[DFT-r2SCAN] TiTaSi4 (space group F222, No. 22), (110) slab, t_film = 8.3 Å: mean distance to the nearest neighbour = 2.508 Å, distance between the film's outermost nuclei = 7.237 Å, shortest distance between two atoms = 2.464 Å
[DFT-PBE] zincblende SiGe, (110) slab, H-terminated 4.0 Å slab: electron affinity = 2.89 eV
[DFT-PBEsol] NbH (space group I4/mmm, No. 139), (001) slab, t_film = 5.9 Å: work function = 3.94 eV
[rev-vdW-DF2] distorted 1T-NbTe2, (010) slab, t_film = 7.2 Å (remark: doubtful: it includes the strain energy of another functional's geometry): surface energy = 0.71 J/m2
[DFT (LDA)] BN (space group P-6m2), neutral B interstitial, 36-atom cell, B-rich (remark: doubtful: it includes the strain energy of another functional's geometry): defect formation energy = 5.94 eV
[DFT-PBE] PdZn (space group R-3m, No. 166), neutral antisite zinc on the palladium sublattice, 32 atoms/cell: density of states within about 0.4 eV of the Fermi level = 0.339 states/eV per atom
[DFT-PBEsol] CaAl2SnO6 (space group R-3): mean electron mass = 0.43 m_e
[DFT-HSE06] Hg3SeTe2 (space group P3m1, No. 156), (11-20) slab, t_film = 9.0 Å: electron affinity = 4.22 eV